Calculated properties

We ran PBEsol at r²SCAN's lattice on C$_{\mathrm{i}}$ in β-gallia [C2/m, No. 12] (charge +2, C1 symmetry) and found that its average distance between the defect C atom and 2 neighboring O atoms is 1.289 Å.